Computed values

| Compound | Space group | Functional | Result |
|---|---|---|---|
| Sn2PbCdSeTe3 | Pmmm | DFT (PBEsol) | length of lattice vector a 4.357 Å; unit cell dimension b 6.184 Å; c-axis lattice parameter 8.662 Å; density ρ 7.249 g/cm3; mean NN distance 3.017 Å; average distance from Pb to its 6 nearest neighbors 3.148 Å |
| TaW6 | C2/m | DFT (PBEsol) | length of lattice vector a 10.03 Å; unit cell dimension b 3.167 Å; c-axis lattice parameter 7.089 Å; density ρ 19.14 g/cm3; mean NN distance 2.727 Å; angle between the a and c axes of the conventional cell 98.16 deg |